First-principles data

At the HISS level, interstitial C near the interface of SiO2 on 4H-SiC(11-20) (2.2 Å into the amorphous SiO2 from interface 1, bonded to 1 O + 1 Si at charge +2, bonded to 1 O + 2 Si at charge -2) (remark: one site in one model; shallow levels aren't counted; includes a wider rearrangement of the stack; the defect moves or rebonds away from this site) shows a most stable defect charge state at the valence-band edge of 4H-SiC of 2 e and a q(E_F = E_C), 4H-SiC of 0.00 e.
At the DFT-HSE06 level, the H interstitial near the Al2O3/4H-SiC(0001) interface (2.0 Å into the amorphous Al2O3 from interface 1, the Si face, (0001), of 4H-SiC against Al2O3, bonded to 1 O at charge +1, bonded to 2 Al at charge -1) (remark: one site in one model; shallow levels aren't counted) shows a most stable defect charge state at the valence-band edge of 4H-SiC of 1 e and a q(E_F = E_C), 4H-SiC of -1 e.